DFT results

1. (0001) GaAlO3 surface (R-3, #148), film thickness 13.3 Å: HSE06@PBE E_vac − E_VBM 7.93 eV